| Formula | Space group | Theory | Result |
|---|---|---|---|
| triclinic dichloroquinacridone | P$\bar{1}$, No. 2 | r2SCAN+rVV10 | mean Bader basin volume (C) 9.2 Å³; mean Bader basin volume (H) 5.2 Å³; mean Bader basin volume (O) 15.9 Å³; mean Bader basin volume (N) 12.8 Å³; mean Bader basin volume (Cl) 30.1 Å³ |
| orthorhombic RbTlSO4 | Cmcm | r2SCAN | mean Bader basin volume (Rb) 26.0 Å³; mean Bader basin volume (Tl) 30.5 Å³; mean Bader basin volume (S) 3.6 Å³; mean Bader basin volume (O) 17.2 Å³ |
| triclinic C$_{28}$H$_{36}$N$_{12}$ | P$\bar{1}$, No. 2 | r2SCAN+rVV10 | mean Bader basin volume (C) 9.1 Å³; mean Bader basin volume (H) 6.6 Å³; mean Bader basin volume (N) 13.3 Å³ |
| orthorhombic VWMo | Amm2, No. 38 | r2SCAN | mean Bader basin volume (V) 10.7 Å³; mean Bader basin volume (W) 17.8 Å³; mean Bader basin volume (Mo) 16.2 Å³ |
| DyIBr2 | C2/m | r2SCAN+rVV10 | mean Bader basin volume (Dy) 16.2 Å³; mean Bader basin volume (I) 51.0 Å³; mean Bader basin volume (Br) 39.9 Å³ |
| PdPtAuB | R3m | r2SCAN | mean Bader basin volume (Pd) 15.2 Å³; mean Bader basin volume (Pt) 16.8 Å³; mean Bader basin volume (Au) 19.7 Å³; mean Bader basin volume (B) 5.9 Å³ |
| orthorhombic Ni$_{8}$Al$_{2}$As | Immm, No. 71 | r2SCAN | mean Bader basin volume (Ni) 12.9 Å³; mean Bader basin volume (Al) 5.4 Å³; mean Bader basin volume (As) 13.7 Å³ |
| tetragonal Pd$_{9}$Zn$_{2}$Sb | P4/mmm, No. 123 | r2SCAN | mean Bader basin volume (Pd) 15.8 Å³; mean Bader basin volume (Zn) 11.3 Å³; mean Bader basin volume (Sb) 16.6 Å³ |
| trigonal LiBiMnF$_{6}$ | P$\bar{3}$1c, No. 163 | r2SCAN+U | mean Bader basin volume (Li) 2.9 Å³; mean Bader basin volume (Bi) 17.6 Å³; mean Bader basin volume (Mn) 9.8 Å³; mean Bader basin volume (F) 15.1 Å³ |
| orthorhombic Ti$_{3}$RhIr$_{2}$ | Cmmm, No. 65 | r2SCAN | mean Bader basin volume (Ti) 9.1 Å³; mean Bader basin volume (Rh) 19.1 Å³; mean Bader basin volume (Ir) 21.2 Å³ |
| C34H20N2O8 | P-1 | r2SCAN+rVV10 | mean Bader basin volume (C) 9.4 Å³; mean Bader basin volume (H) 5.9 Å³; mean Bader basin volume (O) 18.1 Å³; mean Bader basin volume (N) 11.0 Å³ |
| orthorhombic Mg$_{3}$TiPt$_{4}$ | Pmma, No. 51 | r2SCAN | mean Bader basin volume (Mg) 5.1 Å³; mean Bader basin volume (Ti) 9.5 Å³; mean Bader basin volume (Pt) 24.8 Å³ |
| monoclinic LiEuLuSe$_{3}$ | C2/m, No. 12 | r2SCAN | mean Bader basin volume (Li) 3.9 Å³; mean Bader basin volume (Eu) 20.8 Å³; mean Bader basin volume (Lu) 14.5 Å³; mean Bader basin volume (Se) 35.2 Å³ |
| tetragonal Hf$_{4}$RuRh$_{3}$ | P4/mmm, No. 123 | r2SCAN | mean Bader basin volume (Hf) 13.2 Å³; mean Bader basin volume (Ru) 21.3 Å³; mean Bader basin volume (Rh) 21.0 Å³ |
| tetragonal TbOs$_{2}$Si$_{2}$ | I4/mmm, No. 139 | r2SCAN | mean Bader basin volume (Tb) 15.9 Å³; mean Bader basin volume (Os) 21.6 Å³; mean Bader basin volume (Si) 12.2 Å³ |
| rhombohedral Ta$_{2}$Nb$_{3}$Mo$_{2}$ | R$\bar{3}$m, No. 166 | r2SCAN | mean Bader basin volume (Ta) 17.4 Å³; mean Bader basin volume (Nb) 16.2 Å³; mean Bader basin volume (Mo) 18.7 Å³ |
| orthorhombic V$_{3}$PtC | Imma, No. 74 | r2SCAN | mean Bader basin volume (V) 9.4 Å³; mean Bader basin volume (Pt) 23.6 Å³; mean Bader basin volume (C) 10.5 Å³ |
| monoclinic Hf$_{2}$V$_{4}$Si$_{3}$C$_{3}$ | C2/c, No. 15 | r2SCAN | mean Bader basin volume (Hf) 12.8 Å³; mean Bader basin volume (V) 8.9 Å³; mean Bader basin volume (Si) 17.4 Å³; mean Bader basin volume (C) 11.0 Å³ |
| monoclinic CdNpBr$_{6}$ | C2/m, No. 12 | r2SCAN+rVV10 | mean Bader basin volume (Cd) 17.0 Å³; mean Bader basin volume (Np) 19.4 Å³; mean Bader basin volume (Br) 36.7 Å³ |
| hexagonal Zr$_{5}$AgGe$_{3}$ | P6$_{3}$/mcm, No. 193 | r2SCAN | mean Bader basin volume (Zr) 16.0 Å³; mean Bader basin volume (Ag) 20.1 Å³; mean Bader basin volume (Ge) 24.3 Å³ |
| cubic ScCoSb | F$\bar{4}$3m, No. 216 | r2SCAN | mean Bader basin volume (Sc) 11.3 Å³; mean Bader basin volume (Co) 16.8 Å³; mean Bader basin volume (Sb) 28.6 Å³ |
| tetragonal BaAu$_{2}$Si$_{2}$ | I4/mmm, No. 139 | r2SCAN | mean Bader basin volume (Ba) 23.7 Å³; mean Bader basin volume (Au) 23.4 Å³; mean Bader basin volume (Si) 18.0 Å³ |
| monoclinic AgSnBr$_{3}$ | P2$_{1}$/m, No. 11 | r2SCAN+rVV10 | mean Bader basin volume (Ag) 20.1 Å³; mean Bader basin volume (Sn) 24.8 Å³; mean Bader basin volume (Br) 32.9 Å³ |
| cubic CuZnCr$_{4}$Se$_{8}$ | F$\bar{4}$3m, No. 216 | r2SCAN | mean Bader basin volume (Cu) 15.2 Å³; mean Bader basin volume (Zn) 14.7 Å³; mean Bader basin volume (Cr) 10.6 Å³; mean Bader basin volume (Se) 26.7 Å³ |
| C2H9GeNO | Pnma | r2SCAN+rVV10 | mean Bader basin volume (N) 11.0 Å³; mean Bader basin volume (H) 8.2 Å³; mean Bader basin volume (Ge) 13.2 Å³; mean Bader basin volume (C) 9.0 Å³; mean Bader basin volume (O) 13.8 Å³ |
| tetragonal Rb$_{4}$Zn$_{3}$F$_{10}$ | I4/mmm, No. 139 | r2SCAN | mean Bader basin volume (Rb) 23.0 Å³; mean Bader basin volume (Zn) 8.5 Å³; mean Bader basin volume (F) 13.7 Å³ |
| orthorhombic Au$_{3}$GaBi$_{2}$ | Imm2, No. 44 | r2SCAN | mean Bader basin volume (Au) 22.9 Å³; mean Bader basin volume (Ga) 14.5 Å³; mean Bader basin volume (Bi) 25.4 Å³ |
| tetragonal AgZnIn | P4/nmm, No. 129 | r2SCAN | mean Bader basin volume (Ag) 20.5 Å³; mean Bader basin volume (Zn) 15.2 Å³; mean Bader basin volume (In) 21.8 Å³ |
| orthorhombic MoZn$_{3}$ | Cmmm, No. 65 | r2SCAN | mean Bader basin volume (Mo) 16.6 Å³; mean Bader basin volume (Zn) 13.7 Å³ |
| monoclinic KAgCrO$_{4}$ | P2$_{1}$/m, No. 11 | r2SCAN | mean Bader basin volume (K) 20.1 Å³; mean Bader basin volume (Ag) 19.3 Å³; mean Bader basin volume (Cr) 7.1 Å³; mean Bader basin volume (O) 16.4 Å³ |
| monoclinic Zn$_{11}$AlSn | C2/m, No. 12 | r2SCAN | mean Bader basin volume (Zn) 15.5 Å³; mean Bader basin volume (Al) 11.6 Å³; mean Bader basin volume (Sn) 23.9 Å³ |
| orthorhombic Na$_{2}$Si$_{2}$S$_{5}$ | Cmcm, No. 63 | r2SCAN | mean Bader basin volume (Na) 10.8 Å³; mean Bader basin volume (Si) 5.6 Å³; mean Bader basin volume (S) 35.6 Å³ |